1. NiPtIrO6 [P-31c], (0001) slab, terminated by half a layer of Ni, with 3 O beneath: r2SCAN meta-GGA moment within spheres of topmost atoms (Ni) 1.41 μB, moment within spheres of topmost atoms (Ir) 0.84 μB
2. Mn3As2 [C2/m], (20-1) slab, terminated by half a layer of Mn, with MnAs beneath: r2SCAN meta-GGA moment within spheres of topmost atoms (Mn) 3.91 μB
3. MnInF3 [P-1], (010) slab, F-terminated, with In beneath: r²SCAN+U+rVV10 moment within spheres of topmost atoms (Mn) 4.06 μB
4. orthorhombic yttrium orthoferrite [Pnma], (100) slab, terminated by 2 O, with Y beneath: r²SCAN+U moment within spheres of topmost atoms (Fe) 3.77 μB
5. CsFe3(SeO3)2F6 [P-3m1], (0001) slab, terminated by half a layer of Cs, with 3 O beneath: r²SCAN+U moment within spheres of topmost atoms (Fe) 4.00 μB
6. Ni5O6 [C2/m], (110) slab, O-terminated, with Ni beneath: r2SCAN meta-GGA moment within spheres of topmost atoms (Ni) 1.35 μB
7. CoSnTeO6 [P-31c], (0001) slab, terminated by half a layer of Co, with 3 O beneath: r²SCAN+U moment within spheres of topmost atoms (Co) 2.48 μB
8. Y6FeSb2 [P-62m], (10-10) slab, Y-terminated, with Sb and Y beneath: r²SCAN+rVV10 moment within spheres of topmost atoms (Fe) 2.69 μB